Simulation summary

1. NaVS2 (R3m): LDA (remark: not the ground state) magnetic moment 0.49 μB/atom
2. V4S6TeSe (P1, #1): r²SCAN+D3(BJ) magnetic moment 0.33 μB/atom
3. VNbTi2O8 (P2/m, #10), (001) biaxial strain, ε_∥ = +1.5%, ε_⊥ = 0: r2SCAN magnetic moment 0.17 μB/atom
4. SnPdGd (P-62m, #189): HISS magnetic moment 2.41 μB/atom